{"compound": "initially adsorbate-free TiN(100) slab with F added at an areal density of 11.2 nm⁻²", "system": "recoil ejection of F from the surface, kick along the outward normal to the F atom, which has 1 F-Ti bond to the surface and is outermost, 0.71 nm² cell at 0 K, one trajectory after a recoil of 6.43 eV", "method": "r2SCAN molecular dynamics", "height gained by the fluorine atom after 7.01 fs [angstrom]": 0.53, "height gained by the fluorine atom after 15.71 fs [angstrom]": 1.06, "height gained by the fluorine atom after 25.03 fs [angstrom]": 1.50, "height gained by the fluorine atom after 39.22 fs [angstrom]": 2.03, "height gained by the fluorine atom after 55.82 fs [angstrom]": 2.56}
{"compound": "clean W(110) + 10.6 F/nm²", "system": "recoil ejection of F from the surface, kick along the outward normal to the F atom, which has 2 F-W bonds to the surface and is outermost, 0.85 nm² cell at 0 K, one trajectory after a recoil of 5.636 eV", "method": "r2SCAN molecular dynamics", "height gained by the fluorine atom after 7.4 fs [angstrom]": 0.54, "height gained by the fluorine atom after 16.26 fs [angstrom]": 1.06, "height gained by the fluorine atom after 25.55 fs [angstrom]": 1.50, "height gained by the fluorine atom after 39.61 fs [angstrom]": 2.03, "height gained by the fluorine atom after 56.31 fs [angstrom]": 2.57}
{"compound": "H-terminated Si(111) (initially one H per surface Si) with 0.9 H atoms per nm² replaced by F", "system": "recoil ejection of F from the surface, kick along the outward normal to the F atom, which has 1 F-Si bond to the surface and is outermost, 1.15 nm² cell at 0 K, one trajectory after a recoil of 6.639 eV", "method": "r2SCAN molecular dynamics", "height gained by the fluorine atom after 6.88 fs [angstrom]": 0.53, "height gained by the fluorine atom after 15.17 fs [angstrom]": 1.06, "height gained by the fluorine atom after 24.17 fs [angstrom]": 1.52, "height gained by the fluorine atom after 36.17 fs [angstrom]": 2.01, "height gained by the fluorine atom after 51.17 fs [angstrom]": 2.53}
{"compound": "rearranged form of amorphous SiO2 with OH, then modified (added HF: 0.7 per nm²)", "system": "recoil ejection of F from the surface, kick along the outward normal to the F atom, which has 1 F-Si bond to the surface and lies 1.47 Å below the highest atom, 1.45 nm² cell at 0 K, one trajectory after a recoil of 9.178 eV", "method": "r2SCAN molecular dynamics", "remark": "a learned potential made the glass", "height gained by the fluorine atom after 5.75 fs [angstrom]": 0.54, "height gained by the fluorine atom after 12.3 fs [angstrom]": 1.07, "height gained by the fluorine atom after 18.69 fs [angstrom]": 1.50, "height gained by the fluorine atom after 27.52 fs [angstrom]": 2.00, "height gained by the fluorine atom after 38.02 fs [angstrom]": 2.52, "height gained by the fluorine atom after 50.02 fs [angstrom]": 3.05}